Simulation summary

hexagonal HfZrCTe (space group P6<sub>3</sub>mc), H<sub>i</sub><sup>0</sup>, supercell size: 32 atoms / MS-PBEl / D(E) averaged from about 0.4 eV below to about 0.4 eV above E<sub>F</sub>: 0.273 states/eV per atom
Ge2O3 (space group R-3) / HSE06 / calculated bandgap energy: 3.85 eV
monoclinic Mn<sub>3</sub>ReO<sub>6</sub> (space group P2<sub>1</sub>/c), (010) surface plane, 7.8 Å thick layer / PBEsol (remark: not the ground state; doubtful) / γ<sub>surf</sub>: 1.06 J m-2
Ru4Rh5 (space group I4/mmm), Pd substituting for Rh (next to 8 Rh and 4 Ru), 1 in 15 / SOGGA (remark: doubtful: it includes the strain energy of another functional's geometry) / substitutional energy: 0.20 eV
tetragonal HfNi<sub>2</sub>Si<sub>2</sub> (space group I4/mmm), (100) surface plane, 5.6 Å thick layer / PBEsol / D(E) averaged from about 0.2 eV below to about 0.2 eV above E<sub>F</sub>: 0.765 states/eV per atom
trigonal TiPtTe<sub>4</sub> (space group P-3m1), Bi<sub>Pt</sub>, 1 in every 4 substituted / r2SCAN+D3(BJ) / D(E) averaged from about 0.4 eV below to about 0.4 eV above E<sub>F</sub>: 0.477 states/eV per atom
Mg4SnGeO8 (space group Cm) / rigid-ion Morse (force field) / mean atomic volume: 10.2 Å³ per atom
monoclinic K<sub>4</sub>Pt<sub>2</sub>Te<sub>3</sub>Se (space group Cm) / HSE06 / D<sub>calc</sub>: 5.287 g/cm^3 / average nearest-neighbor distance ⟨d<sub>NN</sub>⟩: 2.925 angstrom / cell length a: 8.798 angstrom / lattice parameter b: 10.27 angstrom / c lattice constant: 7.856 angstrom / β (conventional cell): 116.9 deg
monoclinic NbTi<sub>2</sub>SnS<sub>8</sub> (space group C2), In<sub>Ti</sub> (site 1 of 2), 1 in every 8 substituted / MACE-MPA-0 (machine-learned potential) (remark: doubtful: it includes the strain energy of another functional's geometry) / substitutional energy: 2.68 eV
Cd3Hg2S2Se3 (space group R3m) / r2SCAN / E<sub>form</sub>: -0.56 eV atom⁻¹
tetragonal Ba<sub>3</sub>Zr<sub>2</sub>O<sub>6</sub> (space group I4/mmm), V<sub>Ba</sub><sup>0</sup> (8-fold site), 33-atom cell, chemical potentials of the pure elements / PBEsol / defect formation energy: 2.29 eV
tetragonal Ta<sub>2</sub>Si (space group I4/mcm), Ag<sub>Ta</sub>, 1 in every 16 substituted / r2SCAN / substitutional energy: 2.36 eV